First-principles data

amorphous InGaZnO4 of low density (4.75 g/cm³), O atom (bonded to 1 In and 2 Ga; 1.83 Å from the defect) at an O vacancy (charge +2; the missing O was bonded to 2 In and 1 Ga; nearest metals Ga at 1.7 Å, In at 2.5 Å, In at 2.7 Å, Zn at 3.1 Å and In at 3.4 Å) by LAK on r²SCAN geometries (remark: such values missed their lab check; a learned potential made the glass) -> C_Q(¹⁷O) 5.34 MHz